HISS predicts that the (010) surface of TiTaPtAl3 (Amm2) (11.6 Å film) has a work function of 4.27 eV. DFT-r2SCAN gives a (10-11) thin film of AlB2 (aluminum diboride) (~10 Å thick) (remark: doubtful) a work function of 4.28 eV.